| Crystal | Space group | System | Functional | Remark | Surface energy γ [J/m2] |
|---|---|---|---|---|---|
| PdRe₃Ti₄ | P4/mmm, #123 | (210) slab | r²SCAN | - | 3.00 |
| NaCaBiMoO6 | P21 | (100) surface | r²SCAN | - | 0.33 |
| IrSn₁₀Mg₆SbO₃₀ | Cm, #8 | (001) slab | r²SCAN | - | 1.16 |
| Sn₅Ag₃P₆ | I-42m, #121 | (110) slab | r²SCAN | perhaps lowered by a distortion | 0.67 |